Computed values

formula	system	method	remark	result
reaction CCHCHCHC* → CHCHCHC* + C* on Si-terminated ZrSi2(021) (axes c < a < b)	-	r2SCAN+rVV10//rev-vdW-DF2	the same calculation in rev-vdW-DF2 missed its lab check	activation barrier from the adsorbed reactant 0.93 eV
dissociation of adsorbed CH2C(C)CH2 into adsorbed CH2C(C)CH and H on Ru(0001)	-	r2SCAN+rVV10//rev-vdW-DF2	the same calculation in rev-vdW-DF2 missed its lab check	activation barrier from the adsorbed reactant 0.63 eV
dissociation of Al(acac)Cl2* into AlCl2* and acac* on Al/Sc-terminated Al3Sc(111)	acac: acetylacetonate	rev-vdW-DF2	this method missed its lab check	activation barrier from the adsorbed reactant 0.69 eV; energy of the transition state relative to the gas-phase reactant -1.20 eV
dissociation of adsorbed HCOOH into adsorbed COOH and H on Br-precovered Mo(110) (5.3 Br atoms per nm²)	lateral cell area: 1.12 nm²	r2SCAN+rVV10//rev-vdW-DF2	the same calculation in rev-vdW-DF2 missed its lab check on clean surfaces' barriers; the layer rearranges into a higher form than its reference, and a lower one may exist; the barrier may be too high, as the path starts above the reactants' lowest state	activation barrier from the adsorbed reactant 0.46 eV; reverse activation barrier from the separately adsorbed products 1.14 eV
the reaction SiI3CH2CHCH2* → SiI2CH2CHCH2* + I* on Ni/Si-terminated NiSi(111)	-	optB88-vdW//rev-vdW-DF2	the same calculation in rev-vdW-DF2 missed its lab check	activation barrier from the adsorbed reactant 0.41 eV; energy of the transition state relative to the gas-phase reactant -1.59 eV
reaction Ti(N(CH3)2)(NH3)(Cp)* → Ti(N(CH3)2)(NH2)(Cp)* + H* on N/Ti-terminated TiN(100)	-	r2SCAN+rVV10//rev-vdW-DF2	the same calculation in rev-vdW-DF2 missed its lab check	activation barrier from the adsorbed reactant 0.34 eV
Ir(CH2CHCH2)(CO)* → Ir(CH2CHCH2)* + CO* on Ir(211)	-	r2SCAN+rVV10//rev-vdW-DF2	the same calculation in rev-vdW-DF2 missed its lab check	activation barrier from the adsorbed reactant 0.63 eV
dissociation of adsorbed SiCl2 into adsorbed SiCl and Cl on Si-precovered Rh(111) (15.9 Si atoms per nm²)	lateral cell area: 1.01 nm²	optB88-vdW//rev-vdW-DF2	the same calculation in rev-vdW-DF2 missed its lab check on clean surfaces' barriers	activation barrier from the adsorbed reactant 0.42 eV; reverse activation barrier from the separately adsorbed products 0.19 eV; energy of the transition state relative to the gas-phase reactant -1.29 eV; energy of the transition state less that on the clean surface, both relative to the gas 1.94 eV
WO(OH)Cl2* → WOCl2* + OH* on W(110)	-	optB88-vdW//rev-vdW-DF2	the same calculation in rev-vdW-DF2 missed its lab check; further bonds break past the saddle	activation barrier from the adsorbed reactant 0.72 eV
loss of one Cl atom from adsorbed SiCl3F to the surface, forming SiCl2F* and Cl*, on Si-terminated TaSi2(10-12)	-	rev-vdW-DF2	this method missed its lab check	activation barrier from the adsorbed reactant 0.57 eV; energy of the transition state relative to the gas-phase reactant 0.17 eV
CO* → C* + O* on Al/Ni-terminated NiAl(110)	-	r2SCAN+rVV10//rev-vdW-DF2	the same calculation in rev-vdW-DF2 missed its lab check	activation barrier from the adsorbed reactant 1.58 eV; energy of the transition state relative to the gas-phase reactant 0.11 eV
loss of one H atom from adsorbed C2H6 to the surface, forming C2H5* and H*, on Si-terminated NbSi2(10-12)	-	optB88-vdW//rev-vdW-DF2	the same calculation in rev-vdW-DF2 missed its lab check	activation barrier from the adsorbed reactant 1.17 eV; energy of the transition state relative to the gas-phase reactant 0.89 eV
reaction SiH2SiH2* → 2 SiH2* on Si/Ti-terminated C54-TiSi2(131) (axes a < b < c)	-	r2SCAN+rVV10//rev-vdW-DF2	the same calculation in rev-vdW-DF2 missed its lab check; the saddle has no imaginary mode on a rigid slab; the barrier may be too low, as DFT didn't follow the whole path	activation barrier from the adsorbed reactant 0.22 eV
the reaction CH3CHC* → CH2CHC* + H* on Si-terminated tetragonal MoSi2(112)	-	r2SCAN+rVV10//rev-vdW-DF2	the same calculation in rev-vdW-DF2 missed its lab check; the surface itself rearranges	activation barrier from the adsorbed reactant 0.67 eV
loss of one N atom from adsorbed HCN to the surface, forming CH* and N*, on Si-terminated Mo5Si3(110)	-	rev-vdW-DF2	this method missed its lab check	activation barrier from the adsorbed reactant 0.82 eV; energy of the transition state relative to the gas-phase reactant -0.83 eV
reaction NH* → H* + N* on Si-terminated TiSi(210) (axes b < c < a)	-	RPBE//rev-vdW-DF2	-	activation barrier from the adsorbed reactant 1.56 eV
the reaction Al(N(CH3)2)2(Cp)* → Al(N(CH3)2)(Cp)* + N(CH3)2* on Al/Co-terminated CoAl(110)	-	rev-vdW-DF2	this method missed its lab check; the program warned about an electronic state	activation barrier from the adsorbed reactant 0.69 eV
the reaction CH3C(CH)NH* → CH3C(CH)N* + H* on Si-terminated CoSi2(111)	-	r2SCAN+rVV10//rev-vdW-DF2	the same calculation in rev-vdW-DF2 missed its lab check	activation barrier from the adsorbed reactant 1.18 eV
loss of one I atom from adsorbed AlFI to the surface, forming AlF* and I*, on Al-terminated Al3Ta(110)	-	RPBE//rev-vdW-DF2	the saddle has no imaginary mode on a rigid slab	activation barrier from the adsorbed reactant 0.53 eV
bond scission of adsorbed CH2C(CH)CH2 that gives CH2CCH2* and CH* on Si-terminated WSi2(112) with the tetragonal crystal structure	-	optB88-vdW//rev-vdW-DF2	the same calculation in rev-vdW-DF2 missed its lab check; the barrier may be too low, as DFT didn't follow the whole path	activation barrier from the adsorbed reactant 1.44 eV
the reaction CH2NCH* → CH2NC* + H* on Si-terminated NiSi2(111)	-	rev-vdW-DF2	this method missed its lab check; the surface itself rearranges	activation barrier from the adsorbed reactant 1.27 eV
loss of one F atom from adsorbed Al(C2H5)2F to the surface, forming Al(C2H5)2* and F*, on Al-terminated RuAl(100)	-	optB88-vdW//rev-vdW-DF2	the same calculation in rev-vdW-DF2 missed its lab check	activation barrier from the adsorbed reactant 0.98 eV; energy of the transition state relative to the gas-phase reactant -1.15 eV
reaction Mo((CH3)3CN)2(HN(CH3)2)N* → Mo((CH3)3CN)2N* + HN(CH3)2* on Mo/N-terminated β-Mo2N(001)	-	r2SCAN+rVV10//rev-vdW-DF2	the same calculation in rev-vdW-DF2 missed its lab check; the program warned about an electronic state	activation barrier from the adsorbed reactant 0.23 eV
reaction Ti(cyclo[CCHCHCHCH])(N(CH3)2)3* → Ti(N(CH3)2)3* + cyclo[CCHCHCHCH]* on Al-terminated Al3Ti(110)	-	r2SCAN+rVV10//rev-vdW-DF2	the same calculation in rev-vdW-DF2 missed its lab check; the barrier may be too low, as DFT didn't follow the whole path	activation barrier from the adsorbed reactant 0.45 eV
HfCl4(ads) → HfCl3(ads) + Cl(ads) on HfN(100) with mixed Hf/N termination	-	RPBE//rev-vdW-DF2	the program warned about an electronic state	activation barrier from the adsorbed reactant 1.16 eV; energy of the transition state relative to the gas-phase reactant -1.41 eV
C2H2(ads) → CHC(ads) + H(ads) on RhAl(110) with mixed Al/Rh termination	-	optB88-vdW//rev-vdW-DF2	the same calculation in rev-vdW-DF2 missed its lab check	activation barrier from the adsorbed reactant 1.54 eV; energy of the transition state relative to the gas-phase reactant -0.70 eV
reaction cod* → cyclo[CH2CH2CHCHCH2CHCHCH]* + H* on Al-terminated θ-CuAl2(001)	cod: 1,5-cyclooctadiene	RPBE//rev-vdW-DF2	-	activation barrier from the adsorbed reactant 1.48 eV; energy of the transition state relative to the gas-phase reactant 1.20 eV
the reaction CH* → C* + H* on Ni(111)	-	optB88-vdW//rev-vdW-DF2	the same calculation in rev-vdW-DF2 missed its lab check	activation barrier from the adsorbed reactant 1.36 eV
dissociation of adsorbed CH3C(O)NCH into adsorbed CH3C(O)NC and H on Co(0001)	-	r2SCAN+rVV10//rev-vdW-DF2	the same calculation in rev-vdW-DF2 missed its lab check	activation barrier from the adsorbed reactant 0.60 eV
cleavage of one H atom from adsorbed CH2C(O)CHCCH to form CH2C(O)CHCC* and H* on the Sc/Si termination of ScSi(010) (axes chosen so that c < a < b)	-	optB88-vdW//rev-vdW-DF2	the same calculation in rev-vdW-DF2 missed its lab check	activation barrier from the adsorbed reactant 1.01 eV
splitting of adsorbed Ta(NH)Cl into adsorbed TaNCl and one hydrogen adatom on the nitrogen-terminated (10-11) plane of epsilon-phase TaN	-	optB88-vdW//rev-vdW-DF2	the same calculation in rev-vdW-DF2 missed its lab check	activation barrier from the adsorbed reactant 0.86 eV
reaction CH3C(CH2)CH2* → tmm* + H* on Ru/Si-terminated CsCl-type RuSi(110)	tmm: trimethylenemethane	r2SCAN+rVV10//rev-vdW-DF2	the same calculation in rev-vdW-DF2 missed its lab check	activation barrier from the adsorbed reactant 1.15 eV